First-principles data

Calculations on Sn3Si4Ge2C3 (Cm) with HSE03 yield a ΔE_mix vs. R3m SnGe2C and R3m SnSi2C of 38.11 meV per atom.

With LAK, we obtain for Sn3Si2Ge4C3 (Cm) (remark: doubtful: it includes the strain energy of another functional's geometry) a ΔE_mix vs. R3m SnGe2C and R3m SnSi2C of -28.84 meV per atom.